## Ga-Zn-O in the amorphous phase (Ga:Zn at. ratio 1:5), Ga atom (neighbours O at 1.84, 1.89 and 1.91 Å; nearest metal Ga at 2.76 Å; 1.7 Å from the defect) with the most spin in its sphere at an O vacancy (charge +1; the missing O was bonded to 1 Ga and 3 Zn; nearest metals Ga at 1.7 Å, Zn at 2.0 Å, Zn at 2.6 Å, Zn at 2.8 Å and Ga at 3.2 Å)
HSE06 on r2SCAN geometries results
remark: not checked against measurements; a learned potential made the glass; this method's Ga and In couplings were 30 to 70% too small in two measured radicals; the isotropic part lacks core polarization; this form is never the stable one in HSE06
isotropic ⁶⁹Ga hyperfine interaction A_iso: 2091 MHz
⁶⁹Ga principal HFCC (smallest in magnitude): 2013 MHz
intermediate-magnitude principal component of the gallium-69 hyperfine interaction: 2014 MHz
principal ⁶⁹Ga hyperfine coupling constant of largest magnitude: 2247 MHz

## Ga-Zn-O in the amorphous phase (Ga:Zn at. ratio 2:1), Ga atom (neighbours O at 1.83, 1.85 and 1.93 Å; nearest metal Zn at 2.96 Å; 1.9 Å from the defect) with the most spin in its sphere at an O vacancy holding one H (charge 0; as H on metal; the missing O was bonded to 2 Ga and 1 Zn; nearest metals Ga at 1.7 Å, Ga at 1.9 Å, Zn at 2.0 Å, Zn at 3.1 Å and Ga at 3.3 Å)
HSE06 on r2SCAN geometries results
remark: not checked against measurements; a learned potential made the glass; it may ionize in a larger cell; this method's Ga and In couplings were 30 to 70% too small in two measured radicals; the isotropic part lacks core polarization; this form is never the stable one in HSE06
isotropic ⁶⁹Ga hyperfine interaction A_iso: 3020 MHz
⁶⁹Ga principal HFCC (smallest in magnitude): 2937 MHz
intermediate-magnitude principal component of the gallium-69 hyperfine interaction: 2940 MHz
principal ⁶⁹Ga hyperfine coupling constant of largest magnitude: 3182 MHz

## In-Ga-O in the amorphous phase (In:Ga at. ratio 1:2), Ga atom (neighbours O at 1.83, 1.89, 1.94 and 1.99 Å; nearest metal Ga at 2.91 Å; 1.65 Å from the defect) at an O vacancy (charge +1; the missing O was bonded to 3 Ga; nearest metals Ga at 1.6 Å, Ga at 1.8 Å, Ga at 2.1 Å, In at 3.1 Å and Ga at 3.6 Å)
HSE06 on r2SCAN geometries results
remark: not checked against measurements; a learned potential made the glass; it may ionize in a larger cell; this method's Ga and In couplings were 30 to 70% too small in two measured radicals; the isotropic part lacks core polarization; this form is never the stable one in HSE06
isotropic ⁶⁹Ga hyperfine interaction A_iso: 773 MHz
⁶⁹Ga principal HFCC (smallest in magnitude): 733 MHz
intermediate-magnitude principal component of the gallium-69 hyperfine interaction: 739 MHz
principal ⁶⁹Ga hyperfine coupling constant of largest magnitude: 847 MHz

## amorphous Ga2O3, Ga atom (neighbours O at 1.86, 1.88, 1.88 and 1.90 Å; nearest metal Ga at 2.89 Å; 4.12 Å from the defect) at an O vacancy with one H 2.1 Å away (charge 0; as H on metal; the missing O was bonded to 2 Ga; the metals nearest to the vacant site are Ga at 1.2 Å, Ga at 2.2 Å, Ga at 3.2 Å, Ga at 3.5 Å and Ga at 3.5 Å)
r²SCAN results
remark: not checked against measurements; a learned potential made the glass; this method's Ga and In couplings were 30 to 70% too small in two measured radicals; the isotropic part lacks core polarization; this form is never the stable one in HSE06
isotropic ⁶⁹Ga hyperfine interaction A_iso: 100 MHz
⁶⁹Ga principal HFCC (smallest in magnitude): 97.0 MHz
intermediate-magnitude principal component of the gallium-69 hyperfine interaction: 97.0 MHz
principal ⁶⁹Ga hyperfine coupling constant of largest magnitude: 106 MHz